Computed values

LuCuPbSe3 in Cmcm by DFT-PBEsol => formation energy -0.97 eV/atom
Ti3CN2 in Cmcm, (001) surface, 8.5 Å film by r2SCAN+rVV10 => work function 3.17 eV
VPd9Zn2 in P4/mmm, neutral Pd vacancy (site 3 of 4), 48-atom cell, from the pure elements by DFT-HSE06 (remark: doubtful: it includes the strain energy of another functional's geometry) => formation energy 1.37 eV
monoclinic ZrNbNiSi2 in C2/m, (001) surface, film thickness 8.2 Å by DFT-HSE06 (remark: doubtful: it includes the strain energy of another functional's geometry) => surface energy 2.13 J/m2
hexagonal Nb3CN2 in P-62m, (10-10) surface, film thickness 4.4 Å by DFT-r2SCAN => surface energy 2.91 J/m2
trigonal Zr3Mn8Ga in P3m1 by DFT-r2SCAN (remark: doubtful: the cells may be in different spin or electronic states, so their differences needn't come from the stated change) => largest spin moment on one atom 2.288 μB
orthorhombic Ir4Ag2Rh in Cmcm by DFT-r2SCAN => volume 15.0 Å³/atom
rhombohedral IrRh2NiAl4 in R-3m by MACE-MPA-0 (machine-learned potential) => lowest optical phonon at the zone centre (negative if imaginary) 111.3 cm⁻¹
trigonal Sn4PtS10 in P-3m1, neutral V_S (site 2 of 5), 45-site supercell, all Δμ = 0 relative to the elemental phases by rVV10 => formation energy 1.38 eV
Mg3Cd2HgS6 in Cm, Cu substituting for Cd (site 2 of 2), 1 in 6 by DFT-r2SCAN => lattice constant a 13.50 Å, lattice constant b 4.104 Å, lattice constant c 11.26 Å, mean distance from the doped site to its 4 nearest neighbours 2.322 Å, change in volume per atom -1.892 %
IrRhCo2 in I-4m2, (100) surface, 5.4 Å film by DFT-PBEsol => magnetic moment 0.94 μB/atom
rhombohedral MnS2 in R-3m by rVV10+SOC => magnetic moment 0.98 μB/atom
tetragonal UOS in P4/nmm, P_S, 1 in every 8 substituted by DFT-PBEsol => net spin moment of the cell 14.25 μB, largest spin moment on one atom 1.517 μB
rhombohedral HgZn4STe4 in R3m, (11-20) surface, film thickness 4.3 Å by r2SCAN+rVV10 => calculated smallest direct gap 2.470 eV
tetragonal NiAl2O4 in I41/amd by HSE12s => largest spin moment on one atom 1.807 μB
rhombohedral TiZn6 in R-3m by DFT-PBEsol => bulk modulus 96 GPa
orthorhombic TaNbNi in Fddd, (100) surface, film thickness 3.8 Å by DFT-PBEsol => work function 4.44 eV
monoclinic CoTeBr in Cm, neutral V_Co, periodic cell with 36 atoms by B3PW91 (remark: doubtful: the run may have ended in a false, metastable or unconverged electronic or spin state) => calculated widest gap near the Fermi level 1.131 eV, calculated gap between filled and empty levels 1.131 eV, largest spin moment on one atom 0.395 μB
tetragonal TaWMoSi6 in I4mm, neutral Ta_W, 36-site supercell, all Δμ = 0 relative to the elemental phases by DFT-HSE06 (remark: doubtful: it includes the strain energy of another functional's geometry) => formation energy -0.20 eV
tetragonal LaCu2P2 in I4/mmm by PET-MAD-S 1.6 (machine-learned potential) (remark: without LO-TO splitting) => highest zone-center phonon 281 cm-1
orthorhombic Mg3Y2Co2 in Cmmm, (100) surface, film thickness 7.4 Å by DFT-r2SCAN => work function 3.38 eV
hexagonal MgCuP in P63mc by r2SCAN+rVV10 => volume 14.7 Å³/atom
HfV6Ge6 in P6/mmm, Mo substituting for V, 1 in 18 by DFT-r2SCAN => lattice constant a 5.162 Å, lattice constant c 8.396 Å, mean distance from the doped site to its 10 nearest neighbours 2.629 Å, change in volume per atom 0.514 %
Sn2Si6C7Ge in Cm, neutral Sn-on-Si antisite (site 4 of 6), 32-atom cell by DFT-r2SCAN => mean outward shift of the defect site's first shell of neighbours 0.188 Å, largest shift of a host atom 0.204 Å
cubic Cs2PoI6 in Fm-3m, (111) surface, film thickness 6.8 Å by DFT-PBEsol => ionization potential 5.85 eV
monoclinic CaMgO6 in C2 by MACE-MPA-0+D3(BJ) (machine-learned potential) => volume 11.0 Å³/atom
tetragonal HgTlCl in P4/nmm by DFT-PBEsol => formation energy -0.61 eV/atom
L21 MnCo2Al by BEEF-vdW => density of states within about 0.2 eV of the Fermi level 0.511 states/eV per atom, mean Fermi velocity 1.559 10⁵ m/s, spin polarisation near the Fermi level 79.18 %, largest spin moment on one atom 2.643 μB
corundum-type Ti2O3 in R-3c, Fe substituting for Ti, 1 in 16 by r2SCAN+rVV10 => substitution energy 3.24 eV
orthorhombic TiPdSi in Pnma, Pt_Pd, 1 in every 8 substituted by AM05 (remark: doubtful: it includes the strain energy of another functional's geometry) => substitution energy -0.51 eV
hexagonal Rb2NaP in P63/mmc, neutral V_Na, 32-site supercell, all Δμ = 0 relative to the elemental phases by PET-OMat-S (machine-learned potential) => formation energy 0.94 eV
cubic Rh7In in Fm-3m, neutral V_In, periodic cell with 32 atoms by DFT-r2SCAN => mean outward shift of the defect site's first shell of neighbours -0.086 Å, largest shift of a host atom 0.086 Å